At the PBE+D3(BJ) level, a sheet of SnPtS2Se2 (C2/m) (1 layer) shows an E_vac − E_VBM of 5.92 eV.

At the DFT-PBE level, a (010) slab of ordered CdSe0.2Te0.8 (R3m, No. 160) (6.8 Å slab) shows an E_vac − E_VBM of 5.19 eV.

At the DFT (LDA) level, a sheet of gallium(II) sulfide shows an E_vac − E_VBM of 6.30 eV.

According to DFT-PBEsol, a (100) slab of zirconium silicon sulfide (P4/nmm, No. 129) (7.0 Å slab) has an E_vac − E_VBM of 4.77 eV.

According to DFT-PBEsol, the (11-20) surface of CdHgSTe (R3m) (6.6 Å film) has an E_vac − E_VBM of 5.38 eV.

According to DFT-HSE06, the (100) surface of GeO2 (P43212) (7.5 Å film) has an E_vac − E_VBM of 8.96 eV.

At the DFT-HSE06 level, a (100) slab of alpha-magnesium hydride (20.1 Å slab) shows an E_vac − E_VBM of 6.80 eV.

According to DFT (LDA), the (11-20) surface of K4ZnP2 (R-3m) (8.5 Å film) has an E_vac − E_VBM of 2.99 eV.